DFT results

Task: estimate the PBE result for Ru (P = 8 GPa).
Answer: density of states within about 0.2 eV of the Fermi level 0.773 states/eV per atom